[DFT (r2SCAN)] CsHgSbTe3 (space group Pbca): shear modulus G = 9 GPa, Young's modulus (Y) = 23 GPa
[r2SCAN+rVV10] Ge4TeSe3 (space group R3m): shear modulus G = 24 GPa, Young's modulus (Y) = 58 GPa
[HSE06+D3] Cs3AgZnGaSb3 (space group P-62c): atomic volume = 35.0 Å³ per atom
[DFT (r2SCAN)] Tb3O4F (space group C2/m) (remark: 4f moments left out): magnetic moment = 0.00 Bohr magnetons per atom